DFT results

lanthanum iridium rhodium silicide (La<sub>2</sub>Ir<sub>3</sub>RhSi<sub>4</sub>) in #115 was studied in r²SCAN, where its lattice constant a equals 4.120 Å and its c-axis length equals 10.40 Å.